{"formula": "LuNaPo₂", "sg": "R3̄m", "case": "ε_[112̄0] = +2.4%, uniaxial", "xc": "DFT (PBEsol)", "energy difference ΔE with respect to the unstrained lattice [meV/atom]": 2.733, "uniaxial stress σ (positive in tension) [GPa]": 1.131}
{"formula": "α-GeSe", "case": "ε_[010] = +1%, uniaxial", "xc": "rVV10", "energy difference ΔE with respect to the unstrained lattice [meV/atom]": 0.333, "uniaxial stress σ (positive in tension) [GPa]": 0.418}
{"formula": "Cd₃HgO₄", "sg": "Pmmm", "case": "ε_[010] = -1.5%, uniaxial", "xc": "optB88-vdW", "energy difference ΔE with respect to the unstrained lattice [meV/atom]": 1.028, "uniaxial stress σ (positive in tension) [GPa]": -1.612}
{"formula": "rhombohedral Al₄C₃", "sg": "R3̄m", "case": "ε_[112̄0] = +2%, uniaxial", "xc": "DFT (PBEsol)", "energy difference ΔE with respect to the unstrained lattice [meV/atom]": 3.765, "uniaxial stress σ (positive in tension) [GPa]": 5.330}
{"formula": "F₂O₃Te₂", "sg": "P1̄", "case": "(001) plane strained biaxially by -1%", "xc": "r2SCAN+D3(BJ)", "energy difference ΔE with respect to the unstrained lattice [meV/atom]": 0.694, "average in-plane normal stress (+ tensile, − compressive) [GPa]": -0.791}
{"formula": "AsIn₄NPSb", "sg": "Cm", "case": "+1.5% strain along [010], no Poisson relaxation", "xc": "DFT (PBEsol)", "energy difference ΔE with respect to the unstrained lattice [meV/atom]": 1.598, "uniaxial stress σ (positive in tension) [GPa]": 1.419}
{"formula": "β-BeO", "case": "(110) plane strained biaxially by +3%", "xc": "optPBE-vdW", "energy difference ΔE with respect to the unstrained lattice [meV/atom]": 17.79, "average in-plane normal stress (+ tensile, − compressive) [GPa]": 12.74}
{"formula": "CsH₂RbS₂", "sg": "Pm", "case": "(100) plane strained biaxially by -0.75%", "xc": "PET-OMat-S (machine-learned potential)", "energy difference ΔE with respect to the unstrained lattice [meV/atom]": 0.200, "average in-plane normal stress (+ tensile, − compressive) [GPa]": -0.138}
{"formula": "Sn2O3", "sg": "P21/c", "case": "-2.25% biaxial strain in the (001) plane", "xc": "PET-OMAD-S (machine-learned potential)", "energy difference ΔE with respect to the unstrained lattice [meV/atom]": 8.399, "average in-plane normal stress (+ tensile, − compressive) [GPa]": -4.454}
{"formula": "GeSSnTe", "sg": "R3m", "case": "(0001) plane strained biaxially by +0.8%", "xc": "MACE-MPA-0 (machine-learned potential)", "energy difference ΔE with respect to the unstrained lattice [meV/atom]": 0.626, "average in-plane normal stress (+ tensile, − compressive) [GPa]": 0.456}
{"formula": "GaIn₃S₃Te", "sg": "Pm", "case": "(001) plane strained biaxially by +0.5%", "xc": "r2SCAN meta-GGA", "energy difference ΔE with respect to the unstrained lattice [meV/atom]": 0.184, "average in-plane normal stress (+ tensile, − compressive) [GPa]": 0.227}
{"formula": "BeTe", "sg": "F4̄3m", "case": "applied [110]–[001] shear of +1.12%", "xc": "PET-OMAD-S (machine-learned potential)", "energy difference ΔE with respect to the unstrained lattice [meV/atom]": 0.397, "shearing stress (τ) [GPa]": 0.530}
{"formula": "GeO₄Ti", "sg": "I4̄m2", "case": "(110) plane strained biaxially by -3.6%", "xc": "rigid-ion Morse (force field)", "energy difference ΔE with respect to the unstrained lattice [meV/atom]": 33.10, "average in-plane normal stress (+ tensile, − compressive) [GPa]": -14.18}
{"formula": "V2GaC", "sg": "P63/mmc", "case": "+1.2% uniaxial strain along [11-20]", "xc": "PET-OMat-S (machine-learned potential)", "energy difference ΔE with respect to the unstrained lattice [meV/atom]": 1.374, "uniaxial stress σ (positive in tension) [GPa]": 3.006}
{"formula": "Bi₂O₄Sr", "sg": "C2/m", "case": "ε_[001] = +1%, uniaxial", "xc": "r2SCAN+D3(BJ)", "energy difference ΔE with respect to the unstrained lattice [meV/atom]": 0.157, "uniaxial stress σ (positive in tension) [GPa]": 0.263}
{"formula": "Cl₂HfI₄K₂", "sg": "C2/m", "case": "ε_[001] = -2.4%, uniaxial", "xc": "r2SCAN meta-GGA", "energy difference ΔE with respect to the unstrained lattice [meV/atom]": 1.575, "uniaxial stress σ (positive in tension) [GPa]": -0.570}
{"formula": "antiperovskite Mg₃NSb", "case": "(001) plane strained biaxially by -0.8%", "xc": "LAK", "energy difference ΔE with respect to the unstrained lattice [meV/atom]": 1.233, "average in-plane normal stress (+ tensile, − compressive) [GPa]": -1.449}
{"formula": "GaIn₃Mg₂O₈", "sg": "R3̄m", "case": "(112̄0) plane strained biaxially by -2.4%", "xc": "r2SCAN meta-GGA", "energy difference ΔE with respect to the unstrained lattice [meV/atom]": 12.06, "average in-plane normal stress (+ tensile, − compressive) [GPa]": -6.635}
{"formula": "AgO₄PZn", "sg": "I4̄", "case": "(001) plane strained biaxially by +1.6%", "xc": "DFT (PBEsol)", "energy difference ΔE with respect to the unstrained lattice [meV/atom]": 1.036, "average in-plane normal stress (+ tensile, − compressive) [GPa]": 0.805}
{"formula": "InAlCl6", "sg": "C2", "case": "+1% biaxial strain in the (001) plane", "xc": "BEEF-vdW", "energy difference ΔE with respect to the unstrained lattice [meV/atom]": 0.853, "average in-plane normal stress (+ tensile, − compressive) [GPa]": 0.693}
{"formula": "BaO₄Sr", "sg": "Cmmm", "case": "(100) plane strained biaxially by +1%", "xc": "PBEsol+D3", "energy difference ΔE with respect to the unstrained lattice [meV/atom]": 1.747, "average in-plane normal stress (+ tensile, − compressive) [GPa]": 1.802}
{"formula": "Al₅As₂P₃", "sg": "R3m", "case": "(0001) plane strained biaxially by -1.5%", "xc": "r2SCAN+D4", "energy difference ΔE with respect to the unstrained lattice [meV/atom]": 5.880, "average in-plane normal stress (+ tensile, − compressive) [GPa]": -3.011}
{"formula": "MgPb₂SnTe₄", "sg": "R3m", "case": "(112̄0) plane strained biaxially by +2%, remaining dimensions unchanged", "xc": "CHGNet 0.3.0 (machine-learned potential)", "energy difference ΔE with respect to the unstrained lattice [meV/atom]": 0.919, "average in-plane normal stress (+ tensile, − compressive) [GPa]": 0.503}
{"formula": "Ba₂CuIr", "sg": "R3m", "case": "(0001) plane strained biaxially by +0.75%", "xc": "PET-OMAD-S (machine-learned potential)", "energy difference ΔE with respect to the unstrained lattice [meV/atom]": 1.038, "average in-plane normal stress (+ tensile, − compressive) [GPa]": 0.632}